DFT results

alpha-praseodymium metaborate
functional: r2SCAN
electrons per atom (filled shells, Pr 5d): 1.1
band centre from the valence band top (filled shells, Pr 5d): -3.05 eV
electrons per atom (filled shells, B 2p): 1.1
band centre from the valence band top (filled shells, B 2p): -5.37 eV
electrons per atom (filled shells, O 2p): 4.9
band centre from the valence band top (filled shells, O 2p): -3.12 eV

α-Bi2O2(SeO3) (Aem2)
functional: r2SCAN+rVV10
electrons per atom (filled shells, O 2p): 4.9
band centre from the valence band top (filled shells, O 2p): -2.65 eV

Nb5Sb2Ta (P-4m2, No. 115)
functional: r2SCAN
electrons per atom (filled shells, Sb 5p): 3.3
band centre from the Fermi level (filled shells, Sb 5p): -4.28 eV

Hf6PdTe2 (P-62m, No. 189)
functional: r2SCAN
electrons per atom (filled shells, Hf 5d): 3.2
band centre from the Fermi level (filled shells, Hf 5d): -2.25 eV
electrons per atom (filled shells, Pd 4d): 9.0
band centre from the Fermi level (filled shells, Pd 4d): -4.62 eV
electrons per atom (filled shells, Te 5s): 1.5
band centre from the Fermi level (filled shells, Te 5s): -13.63 eV

B2Ba3Se6 (C2/m, No. 12)
functional: r2SCAN+rVV10
electrons per atom (filled shells, Ba 5p): 6.0
band centre from the valence band top (filled shells, Ba 5p): -12.85 eV
electrons per atom (filled shells, B 2p): 2.3
electrons per atom (filled shells, Se 4p): 4.8
band centre from the valence band top (filled shells, Se 4p): -2.17 eV

Cs4NpSc3Se8 (R-3m, No. 166)
functional: r2SCAN+rVV10
electrons per atom (filled shells, Se 4p): 4.9
band centre from the valence band top (filled shells, Se 4p): -2.95 eV

FeHfSc2 (Pnma, No. 62)
functional: r2SCAN
electrons per atom (filled shells, Sc 3d): 1.8
band centre from the Fermi level (filled shells, Sc 3d): -1.44 eV
electrons per atom (filled shells, Hf 5d): 3.1
band centre from the Fermi level (filled shells, Hf 5d): -1.61 eV
electrons per atom (filled shells, Fe 3d): 7.0
band centre from the Fermi level (filled shells, Fe 3d): -1.89 eV

Ba3O5Rh (P4/mbm, No. 127)
functional: r2SCAN
electrons per atom (filled shells, Ba 5p): 5.9
band centre from the valence band top (filled shells, Ba 5p): -11.64 eV
electrons per atom (filled shells, Rh 4d): 7.0
band centre from the valence band top (filled shells, Rh 4d): -4.07 eV
electrons per atom (filled shells, O 2p): 5.1
band centre from the valence band top (filled shells, O 2p): -2.52 eV

GeN4H10F6 (P21/c)
functional: r2SCAN+rVV10
electrons per atom (filled shells, H 1s): 0.4
band centre from the valence band top (filled shells, H 1s): -6.34 eV
electrons per atom (filled shells, F 2p): 5.6
band centre from the valence band top (filled shells, F 2p): -3.00 eV

La4MgSc (P4/mmm, No. 123)
functional: r2SCAN
electrons per atom (filled shells, La 5d): 2.5
band centre from the Fermi level (filled shells, La 5d): -0.97 eV
electrons per atom (filled shells, La 4f): 0.1
band centre from the Fermi level (filled shells, La 4f): -0.62 eV
electrons per atom (filled shells, Sc 3d): 1.6
band centre from the Fermi level (filled shells, Sc 3d): -0.73 eV

GaMo4Se8 (Imm2, No. 44)
functional: r2SCAN
electrons per atom (filled shells, Ga 4s): 1.1
electrons per atom (filled shells, Ga 4p): 1.7
electrons per atom (filled shells, Mo 4d): 5.2
electrons per atom (filled shells, Se 4p): 4.3

S5Sm2Zr (Pnma, No. 62)
functional: r2SCAN
electrons per atom (filled shells, Sm 5d): 1.8
electrons per atom (filled shells, Zr 4d): 2.6
electrons per atom (filled shells, S 3p): 4.7
band centre from the valence band top (filled shells, S 3p): -2.50 eV

AlB4V (Immm, No. 71)
functional: r2SCAN
electrons per atom (filled shells, V 3d): 3.9
band centre from the Fermi level (filled shells, V 3d): -2.78 eV
electrons per atom (filled shells, Al 3p): 1.4
band centre from the Fermi level (filled shells, Al 3p): -8.72 eV
electrons per atom (filled shells, B 2p): 2.7
band centre from the Fermi level (filled shells, B 2p): -5.85 eV

Ni4P16V (C2/c, No. 15)
functional: r2SCAN
electrons per atom (filled shells, V 3d): 4.2
band centre from the Fermi level (filled shells, V 3d): -2.44 eV
electrons per atom (filled shells, Ni 3d): 8.7
band centre from the Fermi level (filled shells, Ni 3d): -3.47 eV
electrons per atom (filled shells, P 3p): 3.4
band centre from the Fermi level (filled shells, P 3p): -5.11 eV

RbBaPS4 (Pnma)
functional: r2SCAN+rVV10
electrons per atom (filled shells, Rb 4p): 6.0
band centre from the valence band top (filled shells, Rb 4p): -10.38 eV
electrons per atom (filled shells, Ba 5p): 6.0
band centre from the valence band top (filled shells, Ba 5p): -11.96 eV
electrons per atom (filled shells, P 3p): 2.8
electrons per atom (filled shells, S 3p): 4.9

Sr3CeTi4O12 (Pm)
functional: r2SCAN+U
electrons per atom (filled shells, Ce 5d): 1.1
band centre from the Fermi level (filled shells, Ce 5d): -5.87 eV
electrons per atom (filled shells, Ce 4f): 1.2
band centre from the Fermi level (filled shells, Ce 4f): -1.67 eV
electrons per atom (filled shells, Ti 3d): 2.0
band centre from the Fermi level (filled shells, Ti 3d): -5.92 eV

In4Sn3 (R-3m)
functional: r2SCAN
electrons per atom (filled shells, Sn 5p): 2.5
band centre from the Fermi level (filled shells, Sn 5p): -2.76 eV

GdHCl2 (P63/mmc)
functional: r2SCAN+rVV10
electrons per atom (filled shells, Gd 5d): 1.8
electrons per atom (filled shells, Gd 4f): 7.1
band centre from the valence band top (filled shells, Gd 4f): -3.29 eV
electrons per atom (filled shells, H 1s): 1.1
band centre from the valence band top (filled shells, H 1s): -1.72 eV
electrons per atom (filled shells, Cl 3p): 5.4

CoHfRhZr (F-43m, No. 216)
functional: r2SCAN
electrons per atom (filled shells, Rh 4d): 8.2
band centre from the Fermi level (filled shells, Rh 4d): -3.59 eV

CGe2V4 (Pbam, No. 55)
functional: r2SCAN
electrons per atom (filled shells, C 2p): 3.3
band centre from the Fermi level (filled shells, C 2p): -4.44 eV

Nb2Ta (Cmmm, No. 65)
functional: r2SCAN
electrons per atom (filled shells, Ta 5d): 3.9
band centre from the Fermi level (filled shells, Ta 5d): -1.66 eV
electrons per atom (filled shells, Nb 4d): 4.3
band centre from the Fermi level (filled shells, Nb 4d): -1.67 eV

Fe3Sn5Y2 (C2/m, No. 12)
functional: r2SCAN
electrons per atom (filled shells, Sn 5p): 2.9
band centre from the Fermi level (filled shells, Sn 5p): -3.36 eV

In5LaSr4 (P4/mmm, No. 123)
functional: r2SCAN
electrons per atom (filled shells, La 5d): 2.2
band centre from the Fermi level (filled shells, La 5d): -1.82 eV
electrons per atom (filled shells, La 4f): 0.1
band centre from the Fermi level (filled shells, La 4f): -0.96 eV
electrons per atom (filled shells, In 5s): 1.5
band centre from the Fermi level (filled shells, In 5s): -5.21 eV

AgAu4Cu5 (Pmmm, No. 47)
functional: r2SCAN
electrons per atom (filled shells, Cu 3d): 9.8
band centre from the Fermi level (filled shells, Cu 3d): -2.54 eV
electrons per atom (filled shells, Ag 4d): 9.8
band centre from the Fermi level (filled shells, Ag 4d): -5.14 eV
electrons per atom (filled shells, Au 5d): 9.7
band centre from the Fermi level (filled shells, Au 5d): -4.89 eV